Calculated properties

At the transition-state theory on r2SCAN+rVV10 level, the etch step (*O)3Si(OH) + HF(g) → (*O)2SiF(OH) + *OH (HF breaking the Si-O back bond) on amorphous SiO2 with 1.4 free OH per nm² (at the Si that starts bonded to O at 1.62, O at 1.64, O at 1.64 and O at 1.66 Å, whose 1.64 Å bond breaks, 1.45 nm² cell) (remark: this method missed its lab check on barriers; one patch of a glass that a learned potential made; one site of one small amorphous model; the surface is metastable, as it has a lower form) shows a decadic logarithm of the barrier-crossing frequency per vacant site in s⁻¹ from the gas at 1 Torr and 250 °C of -1.9 and a decadic logarithm of the barrier-crossing frequency per vacant site in s⁻¹ from the gas at 1 Torr and 600 °C of -0.3.

According to transition-state theory on rev-vdW-DF2//r2SCAN+rVV10, the reaction AsH3(g) + H* → AsH2* + H2(g) (exchange with a surface group; the two bonds swap partners) at a surface Si atom that is rebonded to a step on H-covered Si(001)-2×1 with rebonded SB steps (4.73 nm² cell) (remark: not checked against measurements; a lower path may exist) has a log10 of the number of barrier crossings per second per free site from the gas at 1 Torr, 400 °C of -9.8, a log10 of the number of barrier crossings per second per free site from the gas at 1 Torr, 600 °C of -6.8, a log10 of the number of barrier crossings per second per free site from the gas at 1 Torr, 800 °C of -4.9, a log10 of the number of barrier crossings per second per free site from the gas at 1 Torr, 1000 °C of -3.5 and a log10 of the surface reaction rate constant in s⁻¹, starting from the adsorbed state, at 400 °C of -2.2.